First-principles data

Calculations on w-GaN:Sc with Sc at 33.3% of cation sites ((0001) thin film under -3% biaxial strain, one quasirandom Ga32Sc16N48 supercell) with r2SCAN+rVV10 yield a theoretical density of 5.287 g/cm³, an ω_eff,⊥ of the polar phonons (⊥ c) of 566 cm⁻¹ and an effective IR-active phonon frequency for E ∥ c of 522 cm⁻¹.
With r2SCAN+rVV10, we obtain for t-phase HfO2 (space group P42/nmc) with 12.5 cation% Gd and 12.5 cation% Nb (fully relaxed, single Hf24Gd4Nb4O64 SQS) (remark: the tetragonal cell is distorted, and is tetragonal only on average) a theoretical density of 9.698 g/cm³ and an effective polar-mode frequency of 221 cm⁻¹.
Calculations on tetragonal (P42/nmc) ZrO2 with Si on 6.25% of the cation sites (clamped to the polar phase's (001) plane at -1% biaxial strain, in its own lowest orientation, one quasi-random Zr30Si2O64 cell) with r2SCAN+rVV10 (remark: the tetragonal cell is distorted, and is tetragonal only on average) yield a theoretical density of 5.943 g/cm³ and an effective polar-mode frequency of 253 cm⁻¹.
With r2SCAN+rVV10, we obtain for wurtzite AlN with La on 8.33% of the cation sites ((0001) film at 0% biaxial strain, one quasi-random Al44La4N48 cell) a theoretical density of 3.761 g/cm³, an ω_eff,⊥ of the polar phonons (⊥ c) of 590 cm⁻¹ and an effective IR-active phonon frequency for E ∥ c of 532 cm⁻¹.